Au2FI (Amm2) by PBE+D3(BJ) (remark: without LO-TO splitting) => maximum zone-center phonon frequency (no LO-TO splitting) 258 1/cm
tetragonal Pb2BiNbO6 (P4/mmm, no. 123) by DFT (PBE) (remark: without LO-TO splitting) => maximum zone-center phonon frequency (no LO-TO splitting) 680 1/cm